DFT results

Crystal & Space group & Case & Theory & Remark & Result \\
\hline
Ca$_{4}$As$_{3}$ & #55 & $\mathrm{N_{As}}$ defect, site 8i at 0.16 0.18 0.23 & r²SCAN+rVV10 with HSE06 band edges & further charges may be stable & N$_{unpaired}$ (q = +2) 0.00; N$_{unpaired}$ (q = 0) 0.00; N$_{unpaired}$ (q = -1) 1 \\
Sr3SiO & Pnma & F on O's site & HSE06 & - & (+/0) donor level above the valence band 0.70 eV; (+/0) donor level below the conduction band 0.00 eV \\
RbSm(CO$_{3}$)$_{2}$ & #15 & (001)-oriented surface, top layer O, then O and O & r2SCAN & - & surface formation energy 0.39 J m⁻² \\
LaFe2AsN & Cmcm & neutral Fe vacancy, Fe-rich & r2SCAN & - & formation energy 0.20 eV \\
BeP2O6 & C2221 & (100) surface, ending in half a plane of O over half a plane of P, 2 O, half a plane of O and Be2P, from the bulk band edges & HSE06 & - & EA 1.93 eV \\
RbCrI3 & C2/c & (110) surface, ending in RbI over Rb & r²SCAN+U+rVV10 & - & magnetization integrated within the sphere around each topmost Cr atom 3.73 μB \\
Cu$_{2}$MgSnTe$_{4}$ & #121 & $\mathrm{Sn_{Mg}}$ defect & r²SCAN+rVV10 with HSE06 band edges & further charges may be stable & emission linewidth at 300 K for hole capture by the 0 charge state 0.24 eV \\
Sc$_{4}$Pt$_{3}$Zn & #166 & (10$\bar{1}$1)-oriented surface, top layer Zn, then Sc & r2SCAN & - & WF 3.67 eV \\
Mg$_{2}$Te$_{3}$O$_{8}$ & #15 & (100)-oriented surface, top layer O, then Te, from the bulk band edges & r2SCAN & - & EA 2.26 eV \\
C-type La$_{2}$O$_{3}$ & - & (110)-oriented surface, top layer LaO$_{2}$, then O, from the bulk band edges & r2SCAN & - & ionization potential (IP) 4.48 eV \\
MgW0.5Mo0.5O4 & P2/c & random alloy & HSE06 & - & calculated energy gap 4.20 eV \\
YCuO$_{3}$ & #57 & (111)-oriented surface, top layer O, then CuO$_{2}$ & r2SCAN & - & E − E$_{VBM}$ of occupied surface states 0.34 eV; empty surface state depth below E$_{C}$ 0.24 eV; azimuthally averaged tensile surface stress 1.9 N/m \\